Task: estimate the SOGGA result for CGe3Pb2Si2 (Cmm2, No. 35).
Answer: formation enthalpy 0.45 eV per atom

Task: estimate the DFT-PBEsol result for HfN8Sn5 (R-3m, No. 166).
Answer: cell volume per atom 13.2 A^3/atom

Task: estimate the PET-OMat-S (machine-learned potential) result for MoIrSi (Pnma).
Answer: shear modulus (VRH average) 113.8 GPa, VRH-averaged elastic modulus E 297.8 GPa, isotropic Poisson ratio (VRH) 0.308, longitudinal acoustic velocity (polycrystalline average) 5.800 km/s, polycrystalline transverse sound velocity 3.053 km/s and Debye temperature derived from elastic moduli 418.4 K

Q: What does HSE06+D3(BJ) give for 1T-TiTe2 (P-3m1) (-1% biaxial strain in the (11-20) plane)?
A: The average DOS within approximately ±0.2 eV of the Fermi level is 0.308 states/eV per atom, the average band velocity magnitude at E_F is 5.660 10⁵ m/s, the total energy per atom referenced to zero strain is 1.512 meV atom⁻¹ and the mean in-plane stress (negative in compression) is -1.070 GPa.

Q: What does PBEsol+DMFT give for AlFeSn (I4mm, No. 107)?
A: The highest long-lived on-site d-electron moment in the paramagnetic (PM) phase is 0.869 Bohr magnetons, the largest instantaneous d-shell magnetic moment is 1.831 Bohr magnetons and the quasiparticle mass enhancement factor m*/m_b is 2.827.

Q: What does SevenNet-0 (machine-learned potential) give for BiSbU (P4/nmm, No. 129) ((100)-plane biaxial strain: +2.4%)?
A: The total energy per atom referenced to zero strain is 4.076 meV atom⁻¹ and the mean in-plane stress (negative in compression) is 1.017 GPa.

Task: estimate the DFT-PBEsol result for Na5O4PTe (P4/nmm, No. 129) (remark: doubtful).
Answer: hole effective mass (harmonic mean over directions) 1.624 m_e

Task: estimate the DFT-HSE06 result for Mg2Rb4SiSn (Amm2, No. 38).
Answer: computed electronic band gap 0.45 eV